Computed values

Task: estimate the r²SCAN result for Fe3V in Pm-3n (remark: doubtful).
Answer: bulk elastic modulus 152 GPa

Q: What does r²SCAN give for Fe13Sn3 in Pm-3m?
A: The formation enthalpy is 0.06 eV per atom.

Task: estimate the GGA-PBEsol result for Cr4LaSe8 in R-3m (FM ordering).
Answer: DOS within ~0.4 eV of EF 0.406 states/eV per atom, spin polarization near the Fermi level 86.14 % and maximum local spin moment 2.829 μ_B

Q: What does SOGGA11 give for Cs3H2F in Cmcm?
A: The relative energy vs. I4/mmm ordering is -0.183 meV atom⁻¹.

Q: What does r²SCAN give for CdMgRb2F6 in Fm-3m ((001) biaxial strain, ε = +1%)?
A: The CBM effective mass is 0.55 m_0.

Q: What does r²SCAN give for Pd4MnTiHf6 in I4mm ([110], [001] shear strain component = +1.5%) (remark: not the ground state; doubtful)?
A: The calculated band gap Eg is 0.00 eV.

Q: What does MACE-MPA-0 (machine-learned potential) give for ZnAu4Zr2Y in R-3m?
A: The cell volume per atom is 21.4 Å3/atom.

Q: What does HSE06+D3 give for C18H12N4 in P-1 (+3% biaxial strain in the (001) plane, other dimensions held) (remark: doubtful)?
A: The hole effective mass (harmonic mean over directions) is 1.237 m_0.

Q: What does r²SCAN give for BiScSe3 in P21/m?
A: The transverse elastic wave velocity in the polycrystal is 1.586 km s⁻¹ and the θD from the mean sound velocity is 172.7 K.

Task: estimate the GGA-PBEsol result for Tl4Se5Te in I4/m (pressurized to 1 GPa).
Answer: calculated band gap Eg 0.00 eV

Task: estimate the rVV10 result for KrF3 in P21/c (remark: without LO-TO splitting).
Answer: highest phonon wavenumber at q = 0 (without LO–TO splitting) 549 cm^-1

Task: estimate the HSE12s result for Sn2Ru in Fm-3m.
Answer: bulk elastic modulus 127 GPa

Q: What does r²SCAN+D3(BJ) give for CSe2 in P42/mnm (P = 3 GPa, starting from P41212)?
A: The cell volume per atom is 24.5 Å3/atom.

Q: What does GGA-PBEsol give for Ta2W3 in R-3m?
A: The cell volume per atom is 16.3 Å3/atom.

Task: estimate the r²SCAN result for LaKF4 in P4/mmm.
Answer: C33 75.11 GPa, C44 23.29 GPa, νH 0.286, isotropic aggregate VP 4.911 km s⁻¹, transverse elastic wave velocity in the polycrystal 2.686 km s⁻¹ and θD from the mean sound velocity 346.5 K

Q: What does GGA-PBEsol give for Al3Ga2O8 in C2/m (-0.5% uniaxial strain parallel to [100])?
A: The calculated band gap Eg is 0.00 eV.